Calculated properties

Calculations on monoclinic Y₂IrGa₃ [Cm, monoclinic] with r2SCAN yield a current spin polarization (I_maj − I_min)/(I_maj + I_min) of 0.00 %, a smallest principal value of the plasma frequency tensor of 3.24 eV, an ω_p (maximum over directions) of 4.74 eV, a product of bulk resistivity and electron mean free path of 16.0 10⁻¹⁶ Ω m², a (ρλ)_min (best transport axis) of 11.4 10⁻¹⁶ Ω m² and a ρλ along the worst axis of 20.6 10⁻¹⁶ Ω m².
With r2SCAN+rVV10, we obtain for monoclinic Ba₂Rh₂Sn [C2/c, monoclinic] a current spin polarization (I_maj − I_min)/(I_maj + I_min) of 0.00 %, an rms Fermi velocity of 3.33 10⁵ m/s, a smallest principal value of the plasma frequency tensor of 1.92 eV, a product of bulk resistivity and electron mean free path of 27.4 10⁻¹⁶ Ω m², a (ρλ)_min (best transport axis) of 16.3 10⁻¹⁶ Ω m² and a ρλ along the worst axis of 47.4 10⁻¹⁶ Ω m².
With r2SCAN+rVV10, we obtain for 1T-MoS2 [P-3m1] a current spin polarization (I_maj − I_min)/(I_maj + I_min) of 0.00 %, an rms Fermi velocity of 4.46 10⁵ m/s, a smallest principal value of the plasma frequency tensor of 1.96 eV, a product of bulk resistivity and electron mean free path of 21.0 10⁻¹⁶ Ω m², a (ρλ)_min (best transport axis) of 16.0 10⁻¹⁶ Ω m² and a ρλ along the worst axis of 55.3 10⁻¹⁶ Ω m².
Calculations on orthorhombic Sc₂ZnN [Cmcm, orthorhombic] with r2SCAN yield a current spin polarization (I_maj − I_min)/(I_maj + I_min) of 0.00 %, a smallest principal value of the plasma frequency tensor of 1.35 eV, an ω_p (maximum over directions) of 4.28 eV, a product of bulk resistivity and electron mean free path of 21.1 10⁻¹⁶ Ω m², a (ρλ)_min (best transport axis) of 10.1 10⁻¹⁶ Ω m² and a ρλ along the worst axis of 89.5 10⁻¹⁶ Ω m².
Calculations on monoclinic MgAg₃Sn [P2₁/m, monoclinic] with r2SCAN yield a current spin polarization (I_maj − I_min)/(I_maj + I_min) of 0.00 %, a smallest principal value of the plasma frequency tensor of 4.48 eV, an ω_p (maximum over directions) of 5.82 eV, a product of bulk resistivity and electron mean free path of 16.2 10⁻¹⁶ Ω m², a (ρλ)_min (best transport axis) of 14.2 10⁻¹⁶ Ω m² and a ρλ along the worst axis of 20.8 10⁻¹⁶ Ω m².
Calculations on cubic Laves phase SrPt₂ with r2SCAN yield a current spin polarization (I_maj − I_min)/(I_maj + I_min) of 0.00 %, a smallest principal value of the plasma frequency tensor of 4.44 eV, an ω_p (maximum over directions) of 4.44 eV, a product of bulk resistivity and electron mean free path of 12.8 10⁻¹⁶ Ω m², a (ρλ)_min (best transport axis) of 12.8 10⁻¹⁶ Ω m² and a ρλ along the worst axis of 12.8 10⁻¹⁶ Ω m².
Calculations on B2 TiC with r2SCAN yield a current spin polarization (I_maj − I_min)/(I_maj + I_min) of -7 %, a smallest principal value of the plasma frequency tensor of 6.32 eV, an ω_p (maximum over directions) of 6.32 eV, a product of bulk resistivity and electron mean free path of 5.6 10⁻¹⁶ Ω m², a (ρλ)_min (best transport axis) of 5.6 10⁻¹⁶ Ω m² and a ρλ along the worst axis of 5.6 10⁻¹⁶ Ω m².
With r2SCAN, we obtain for rhombohedral TaNi₄Al₃ [R-3m, rhombohedral] a current spin polarization (I_maj − I_min)/(I_maj + I_min) of 0.00 %, a smallest principal value of the plasma frequency tensor of 3.53 eV, an ω_p (maximum over directions) of 3.62 eV, a product of bulk resistivity and electron mean free path of 14.5 10⁻¹⁶ Ω m², a (ρλ)_min (best transport axis) of 14.1 10⁻¹⁶ Ω m² and a ρλ along the worst axis of 14.7 10⁻¹⁶ Ω m².
Calculations on Zr2SnC MAX phase [P63/mmc] with r2SCAN yield a current spin polarization (I_maj − I_min)/(I_maj + I_min) of 0.00 %, a smallest principal value of the plasma frequency tensor of 3.72 eV, an ω_p (maximum over directions) of 5.41 eV, a product of bulk resistivity and electron mean free path of 14.7 10⁻¹⁶ Ω m², a (ρλ)_min (best transport axis) of 12.5 10⁻¹⁶ Ω m² and a ρλ along the worst axis of 23.0 10⁻¹⁶ Ω m².
With r2SCAN, we obtain for ZrRh2Au [Fm-3m] a current spin polarization (I_maj − I_min)/(I_maj + I_min) of 0.00 %, a smallest principal value of the plasma frequency tensor of 4.20 eV, an ω_p (maximum over directions) of 4.20 eV, a product of bulk resistivity and electron mean free path of 10.1 10⁻¹⁶ Ω m², a (ρλ)_min (best transport axis) of 10.1 10⁻¹⁶ Ω m² and a ρλ along the worst axis of 10.1 10⁻¹⁶ Ω m².
With r2SCAN, we obtain for tetragonal TaMoN [P4/nmm, tetragonal] a current spin polarization (I_maj − I_min)/(I_maj + I_min) of 0.00 %, a smallest principal value of the plasma frequency tensor of 2.05 eV, an ω_p (maximum over directions) of 6.62 eV, a product of bulk resistivity and electron mean free path of 13.2 10⁻¹⁶ Ω m², a (ρλ)_min (best transport axis) of 9.3 10⁻¹⁶ Ω m² and a ρλ along the worst axis of 80.8 10⁻¹⁶ Ω m².
With r2SCAN+rVV10, we obtain for tetragonal Ba₂TaS₄ [I4/mmm, tetragonal] a current spin polarization (I_maj − I_min)/(I_maj + I_min) of 0.00 %, an rms Fermi velocity of 5.05 10⁵ m/s, a smallest principal value of the plasma frequency tensor of 0.29 eV, a product of bulk resistivity and electron mean free path of 40.6 10⁻¹⁶ Ω m², a (ρλ)_min (best transport axis) of 27.2 10⁻¹⁶ Ω m² and an ω_p,a of 3.19 eV.
With r2SCAN, we obtain for Hf3SiC [Cmcm] a current spin polarization (I_maj − I_min)/(I_maj + I_min) of 0.00 %, a smallest principal value of the plasma frequency tensor of 3.21 eV, an ω_p (maximum over directions) of 5.28 eV, a product of bulk resistivity and electron mean free path of 14.7 10⁻¹⁶ Ω m², a (ρλ)_min (best transport axis) of 8.8 10⁻¹⁶ Ω m² and a ρλ along the worst axis of 23.1 10⁻¹⁶ Ω m².
With r2SCAN+rVV10, we obtain for rhombohedral TaSe [R-3m, rhombohedral] a current spin polarization (I_maj − I_min)/(I_maj + I_min) of 0.00 %, an rms Fermi velocity of 2.50 10⁵ m/s, a smallest principal value of the plasma frequency tensor of 0.64 eV, a product of bulk resistivity and electron mean free path of 46.1 10⁻¹⁶ Ω m², a (ρλ)_min (best transport axis) of 32.7 10⁻¹⁶ Ω m² and a ρλ along the worst axis of 260.4 10⁻¹⁶ Ω m².
Calculations on rock-salt VN [Fm-3m] with r2SCAN yield a current spin polarization (I_maj − I_min)/(I_maj + I_min) of 0.00 %, a smallest principal value of the plasma frequency tensor of 5.29 eV, an ω_p (maximum over directions) of 5.29 eV, a product of bulk resistivity and electron mean free path of 6.5 10⁻¹⁶ Ω m², a (ρλ)_min (best transport axis) of 6.5 10⁻¹⁶ Ω m² and a ρλ along the worst axis of 6.5 10⁻¹⁶ Ω m².
Calculations on monoclinic MgPd₃Sn [C2/c, monoclinic] with r2SCAN yield a current spin polarization (I_maj − I_min)/(I_maj + I_min) of 0.00 %, a smallest principal value of the plasma frequency tensor of 4.70 eV, an ω_p (maximum over directions) of 7.00 eV, a product of bulk resistivity and electron mean free path of 11.7 10⁻¹⁶ Ω m², a (ρλ)_min (best transport axis) of 8.9 10⁻¹⁶ Ω m² and a ρλ along the worst axis of 20.7 10⁻¹⁶ Ω m².
Calculations on orthorhombic Ba₄Zn₃Ga [Pmm2, orthorhombic] with r2SCAN+rVV10 yield a current spin polarization (I_maj − I_min)/(I_maj + I_min) of 0.00 %, an rms Fermi velocity of 3.37 10⁵ m/s, a smallest principal value of the plasma frequency tensor of 1.23 eV, a product of bulk resistivity and electron mean free path of 29.8 10⁻¹⁶ Ω m², a (ρλ)_min (best transport axis) of 15.7 10⁻¹⁶ Ω m² and a ρλ along the worst axis of 97.2 10⁻¹⁶ Ω m².
With r2SCAN, we obtain for Nb3Co [Pm-3n] a current spin polarization (I_maj − I_min)/(I_maj + I_min) of 0.00 %, a smallest principal value of the plasma frequency tensor of 2.96 eV, an ω_p (maximum over directions) of 2.96 eV, a product of bulk resistivity and electron mean free path of 18.2 10⁻¹⁶ Ω m², a (ρλ)_min (best transport axis) of 18.2 10⁻¹⁶ Ω m² and a ρλ along the worst axis of 18.2 10⁻¹⁶ Ω m².
With r2SCAN, we obtain for cubic Li₂AgSn [F-43m, cubic] a current spin polarization (I_maj − I_min)/(I_maj + I_min) of 0.00 %, a smallest principal value of the plasma frequency tensor of 6.66 eV, an ω_p (maximum over directions) of 6.66 eV, a product of bulk resistivity and electron mean free path of 12.1 10⁻¹⁶ Ω m², a (ρλ)_min (best transport axis) of 12.1 10⁻¹⁶ Ω m² and a ρλ along the worst axis of 12.1 10⁻¹⁶ Ω m².
Calculations on hexagonal Ta₂V₃Ge [P6₃/mmc, hexagonal] with r2SCAN yield a current spin polarization (I_maj − I_min)/(I_maj + I_min) of 0.00 %, a smallest principal value of the plasma frequency tensor of 2.84 eV, an ω_p (maximum over directions) of 3.66 eV, a product of bulk resistivity and electron mean free path of 12.4 10⁻¹⁶ Ω m², a (ρλ)_min (best transport axis) of 9.4 10⁻¹⁶ Ω m² and a ρλ along the worst axis of 14.8 10⁻¹⁶ Ω m².
With r2SCAN, we obtain for rhombohedral Pt₃Au₂ [R-3m, rhombohedral] a current spin polarization (I_maj − I_min)/(I_maj + I_min) of 0.00 %, a smallest principal value of the plasma frequency tensor of 5.81 eV, an ω_p (maximum over directions) of 7.12 eV, a product of bulk resistivity and electron mean free path of 6.7 10⁻¹⁶ Ω m², a (ρλ)_min (best transport axis) of 5.7 10⁻¹⁶ Ω m² and a ρλ along the worst axis of 10.2 10⁻¹⁶ Ω m².
With r2SCAN, we obtain for Rh4Si3As [Pm] a current spin polarization (I_maj − I_min)/(I_maj + I_min) of 0.00 %, a smallest principal value of the plasma frequency tensor of 1.65 eV, an ω_p (maximum over directions) of 5.16 eV, a product of bulk resistivity and electron mean free path of 26.5 10⁻¹⁶ Ω m², a (ρλ)_min (best transport axis) of 12.4 10⁻¹⁶ Ω m² and a ρλ along the worst axis of 84.7 10⁻¹⁶ Ω m².
Calculations on tetragonal Cr₅B₃ [I4/mcm, tetragonal] with r2SCAN yield a current spin polarization (I_maj − I_min)/(I_maj + I_min) of 0.00 %, a smallest principal value of the plasma frequency tensor of 4.19 eV, an ω_p (maximum over directions) of 4.76 eV, a product of bulk resistivity and electron mean free path of 8.3 10⁻¹⁶ Ω m², a (ρλ)_min (best transport axis) of 7.4 10⁻¹⁶ Ω m² and a ρλ along the worst axis of 8.9 10⁻¹⁶ Ω m².
Calculations on MgAg5Al2 [Fmm2] with r2SCAN yield a current spin polarization (I_maj − I_min)/(I_maj + I_min) of 0.00 %, a smallest principal value of the plasma frequency tensor of 7.03 eV, an ω_p (maximum over directions) of 7.67 eV, a product of bulk resistivity and electron mean free path of 10.8 10⁻¹⁶ Ω m², a (ρλ)_min (best transport axis) of 9.7 10⁻¹⁶ Ω m² and a ρλ along the worst axis of 11.7 10⁻¹⁶ Ω m².